DFT results

solid Si2I6, molecular crystal, space group Pnma, 4 formula units per primitive cell | r2SCAN-D4//rev-vdW-DF2 (remark: the same calculation in rev-vdW-DF2 missed its lab check on differences between like compounds) | sublimation energy at 0 K without ZPE 90.7 kJ/mol | ΔH_subl at T = 298 K 85.8 kJ/mol | DFT-D4 dispersion term in the electronic sublimation energy 61.1 kJ/mol
sublimation Ga2(OSiMe3)2Cl4(s) → Ga2(OSiMe3)2Cl4(g), molecular crystal, space group P21/c, 2 formula units per primitive cell, hypothetical packing copied from the Al analogue | r2SCAN-D4//rev-vdW-DF2 (remark: the same calculation in rev-vdW-DF2 missed its lab check on differences between like compounds) | sublimation energy at 0 K without ZPE 98.7 kJ/mol | ΔH_subl at T = 298 K 94.0 kJ/mol | DFT-D4 dispersion term in the electronic sublimation energy 66.7 kJ/mol
solid Rh2(C14H18)(CO)4 (C14H18 has SMILES CC1=C(C)C2=C(C)C(C)=C(C)C2=C1C), molecular crystal, space group P21/c, 4 formula units per primitive cell | PBE0-D4//rev-vdW-DF2 (remark: the same calculation in rev-vdW-DF2 missed its lab check on differences between like compounds) | sublimation energy at 0 K without ZPE 113.8 kJ/mol | approximate solid-to-gas enthalpy change at 298 K (static energy change − 2RT) 108.8 kJ/mol | DFT-D4 dispersion term in the electronic sublimation energy 124.2 kJ/mol
solid Ru(C11H17)(C7H5F6) (C11H17 has SMILES CCc1c(C)c(C)[c-](C)c1C, C7H5F6 has SMILES C=C(C=C([CH2-])C(F)(F)F)C(F)(F)F), molecular crystal, space group P21, 2 formula units per primitive cell | PBE0-D4//rev-vdW-DF2 (remark: the same calculation in rev-vdW-DF2 missed its lab check on differences between like compounds) | sublimation energy at 0 K without ZPE 87.1 kJ/mol | approximate solid-to-gas enthalpy change at 298 K (static energy change − 2RT) 82.2 kJ/mol | DFT-D4 dispersion term in the electronic sublimation energy 108.5 kJ/mol
solid phase of TiCl4, molecular crystal, space group P21/c, 4 formula units per primitive cell | PBE0-D4//rev-vdW-DF2 (remark: the same calculation in rev-vdW-DF2 missed its lab check on differences between like compounds) | sublimation energy at 0 K without ZPE 56.1 kJ/mol | ΔH_subl at T = 298 K 51.1 kJ/mol | DFT-D4 dispersion term in the electronic sublimation energy 64.1 kJ/mol
solid phase of Sn(NO3)4, molecular crystal, space group P21/c, 4 formula units per primitive cell | PBE0-D4//rev-vdW-DF2 (remark: the same calculation in rev-vdW-DF2 missed its lab check on differences between like compounds) | sublimation energy at 0 K without ZPE 78.1 kJ/mol | ΔH_subl at T = 298 K 72.8 kJ/mol | DFT-D4 dispersion term in the electronic sublimation energy 81.3 kJ/mol
the sublimation 1/2 Cu2(C10H22N3)2(s) → CuC10H22N3(g) (C10H22N3 has SMILES CC(C)N=C([N-]C(C)C)NC(C)C), molecular crystal, space group C2/c, 2 formula units per primitive cell | PBE0-D4//rev-vdW-DF2 (remark: the same calculation in rev-vdW-DF2 missed its lab check on differences between like compounds) | sublimation energy at 0 K without ZPE 279.3 kJ/mol | approximate solid-to-gas enthalpy change at 298 K (static energy change − 2RT) 274.4 kJ/mol
Ga(C7H13N)Cl2H in the solid state (where C7H13N has the SMILES string C1CN2CCC1CC2), molecular crystal, space group Pbcm, 4 formula units per primitive cell | rev-vdW-DF2 (remark: this method missed its lab check on differences between like compounds; this functional's sublimation energies depend on the pseudopotentials) | sublimation energy at 0 K without ZPE 111.7 kJ/mol | ΔH_subl at T = 298 K 107.0 kJ/mol | crystal dissociation energy into unrelaxed monomers 115.6 kJ/mol | single-molecule energy change on optimisation in vacuo from the solid-state geometry -3.8 kJ/mol
solid Hf(C8H14NO2)2(OtBu)2 (C8H14NO2 has SMILES CC1(C)COC(C(C)(C)[O-])=N1), molecular crystal, space group P21/c, 4 formula units per primitive cell | rev-vdW-DF2 (remark: this method missed its lab check on differences between like compounds; this functional's sublimation energies depend on the pseudopotentials) | sublimation energy at 0 K without ZPE 136.7 kJ/mol | approximate solid-to-gas enthalpy change at 298 K (static energy change − 2RT) 131.8 kJ/mol | crystal dissociation energy into unrelaxed monomers 141.7 kJ/mol | single-molecule energy change on optimisation in vacuo from the solid-state geometry -5.0 kJ/mol
solid phase of RhF6, molecular crystal, space group Pnma, 4 formula units per primitive cell, hypothetical packing copied from the Ir analogue | rev-vdW-DF2 (remark: this method missed its lab check on differences between like compounds; this functional's sublimation energies depend on the pseudopotentials) | sublimation energy at 0 K without ZPE 37.9 kJ/mol | ΔH_subl at T = 298 K 32.9 kJ/mol | crystal dissociation energy into unrelaxed monomers 37.9 kJ/mol | single-molecule energy change on optimisation in vacuo from the solid-state geometry 0.0 kJ/mol
solid Lu(C5H5)3, molecular crystal, space group P212121, 4 formula units per primitive cell, hypothetical packing copied from the Yb analogue | r2SCAN-D4//rev-vdW-DF2 (remark: the same calculation in rev-vdW-DF2 missed its lab check on differences between like compounds) | sublimation energy at 0 K without ZPE 106.7 kJ/mol | ΔH_subl at T = 298 K 101.2 kJ/mol | DFT-D4 dispersion term in the electronic sublimation energy 61.4 kJ/mol
sublimation 1/2 Cu2(C10H19N2)2(s) → CuC10H19N2(g) (C10H19N2 has SMILES CC(C)(C)N=C1CCC(C)(C)[N-]1), molecular crystal, space group P21/c, 2 formula units per primitive cell | r2SCAN-D4//rev-vdW-DF2 (remark: the same calculation in rev-vdW-DF2 missed its lab check on differences between like compounds) | sublimation energy at 0 K without ZPE 322.6 kJ/mol | ΔH_subl at T = 298 K 315.9 kJ/mol
sublimation 1/2 Ga2(C2H4S2)2(Me)2(s) → GaC3H7S2(g) (C2H4S2 has SMILES [S-]CC[S-]), molecular crystal, space group P-1, 1 formula unit per primitive cell | r2SCAN+rVV10//rev-vdW-DF2 (remark: the same calculation in rev-vdW-DF2 missed its lab check on differences between like compounds; a free molecule has an imaginary mode) | sublimation energy at 0 K without ZPE 136.9 kJ/mol | ΔH_subl at T = 298 K 131.3 kJ/mol
solid Zn(C11H22N2PS2)2 (C11H22N2PS2 has SMILES CC(C)P([S-])(=NC(=S)N1CCCC1)C(C)C), molecular crystal, space group P21/c, 4 formula units per primitive cell, an ordered model of a disordered crystal | rev-vdW-DF2 (remark: this method missed its lab check on differences between like compounds; this functional's sublimation energies depend on the pseudopotentials) | sublimation energy at 0 K without ZPE 211.1 kJ/mol | approximate solid-to-gas enthalpy change at 298 K (static energy change − 2RT) 206.1 kJ/mol | crystal dissociation energy into unrelaxed monomers 231.2 kJ/mol | single-molecule energy change on optimisation in vacuo from the solid-state geometry -20.1 kJ/mol
sublimation Al2(tBu)4(CH5N2)2(s) → Al2(tBu)4(CH5N2)2(g) (CH5N2 has SMILES C[N-]N), molecular crystal, space group P21/c, 2 formula units per primitive cell, an ordered model of a disordered crystal | r2SCAN+rVV10//rev-vdW-DF2 (remark: the same calculation in rev-vdW-DF2 missed its lab check on differences between like compounds) | sublimation energy at 0 K without ZPE 137.1 kJ/mol | approximate solid-to-gas enthalpy change at 298 K (static energy change − 2RT) 132.1 kJ/mol
solid Os(C7H8)(C6H8) (C7H8 has SMILES Cc1ccccc1, C6H8 has SMILES C1=CCCC=C1), molecular crystal, space group P-1, 2 formula units per primitive cell, hypothetical packing copied from the Ru analogue | r2SCAN-D4//rev-vdW-DF2 (remark: the same calculation in rev-vdW-DF2 missed its lab check on differences between like compounds) | sublimation energy at 0 K without ZPE 95.2 kJ/mol | ΔH_subl at T = 298 K 89.6 kJ/mol | DFT-D4 dispersion term in the electronic sublimation energy 63.3 kJ/mol
solid phase of Ti(C5H5)2Cl2, molecular crystal, space group P-1, 4 formula units per primitive cell, hypothetical packing copied from the Zr analogue | PBE0-D4//rev-vdW-DF2 (remark: the same calculation in rev-vdW-DF2 missed its lab check on differences between like compounds) | sublimation energy at 0 K without ZPE 106.7 kJ/mol | ΔH_subl at T = 298 K 101.6 kJ/mol | DFT-D4 dispersion term in the electronic sublimation energy 88.6 kJ/mol
solid Zr(C16H34N2O2)2 (C16H34N2O2 has SMILES CN(CCN(C)CC([O-])C(C)(C)C)CC([O-])C(C)(C)C), molecular crystal, space group P-1, 2 formula units per primitive cell, an ordered model of a disordered crystal | rev-vdW-DF2 (remark: this method missed its lab check on differences between like compounds; this functional's sublimation energies depend on the pseudopotentials) | sublimation energy at 0 K without ZPE 161.7 kJ/mol | approximate solid-to-gas enthalpy change at 298 K (static energy change − 2RT) 156.8 kJ/mol | crystal dissociation energy into unrelaxed monomers 166.2 kJ/mol | single-molecule energy change on optimisation in vacuo from the solid-state geometry -4.5 kJ/mol
solid Ga(thf)Cl3, molecular crystal, space group P21/m, 2 formula units per primitive cell | r2SCAN-D4//rev-vdW-DF2 (remark: the same calculation in rev-vdW-DF2 missed its lab check on differences between like compounds) | sublimation energy at 0 K without ZPE 88.6 kJ/mol | ΔH_subl at T = 298 K 83.5 kJ/mol | DFT-D4 dispersion term in the electronic sublimation energy 44.0 kJ/mol
solid Sb4O6 (SMILES [O]1[Sb]2[O][Sb]3[O][Sb]1[O][Sb]([O]2)[O]3), molecular crystal, space group Fd-3m, 2 formula units per primitive cell | r2SCAN+rVV10//rev-vdW-DF2 (remark: the same calculation in rev-vdW-DF2 missed its lab check on differences between like compounds) | sublimation energy at 0 K without ZPE 229.3 kJ/mol | ΔH_subl at T = 298 K 226.0 kJ/mol
sublimation Al2(C12H26N2O2)2(Me)2(s) → Al2(C12H26N2O2)2(Me)2(g) (C12H26N2O2 has SMILES CN(C)CCN(CC(C)(C)[O-])CC(C)(C)[O-]), molecular crystal, space group P21/c, 2 formula units per primitive cell | r2SCAN-D4//rev-vdW-DF2 (remark: the same calculation in rev-vdW-DF2 missed its lab check on differences between like compounds) | sublimation energy at 0 K without ZPE 159.7 kJ/mol | approximate solid-to-gas enthalpy change at 298 K (static energy change − 2RT) 154.7 kJ/mol | DFT-D4 dispersion term in the electronic sublimation energy 107.1 kJ/mol
solid C15H30N3S6Sb (SMILES CCN(CC)C(=S)[S][Sb]([S]C(=S)N(CC)CC)[S]C(=S)N(CC)CC), molecular crystal, space group P21/c, 4 formula units per primitive cell, an ordered model of a disordered crystal | r2SCAN+rVV10//rev-vdW-DF2 (remark: the same calculation in rev-vdW-DF2 missed its lab check on differences between like compounds) | sublimation energy at 0 K without ZPE 199.2 kJ/mol | approximate solid-to-gas enthalpy change at 298 K (static energy change − 2RT) 194.3 kJ/mol
solid Zn(tmeda)(C3H9SeSi)2 (C3H9SeSi has SMILES C[Si](C)(C)[Se-]), molecular crystal, space group P21/c, 4 formula units per primitive cell, an ordered model of a disordered crystal | r2SCAN-D4//rev-vdW-DF2 (remark: the same calculation in rev-vdW-DF2 missed its lab check on differences between like compounds) | sublimation energy at 0 K without ZPE 127.5 kJ/mol | approximate solid-to-gas enthalpy change at 298 K (static energy change − 2RT) 122.5 kJ/mol | DFT-D4 dispersion term in the electronic sublimation energy 74.0 kJ/mol
the sublimation 1/2 Ga2(C5H9O2)2(Et)4(s) → GaC9H19O2(g) (C5H9O2 has SMILES [O-]CC1CCCO1), molecular crystal, space group P21/c, 4 formula units per primitive cell, hypothetical packing copied from the Al analogue | rev-vdW-DF2 (remark: this method missed its lab check on differences between like compounds; this functional's sublimation energies depend on the pseudopotentials) | sublimation energy at 0 K without ZPE 130.0 kJ/mol | approximate solid-to-gas enthalpy change at 298 K (static energy change − 2RT) 125.0 kJ/mol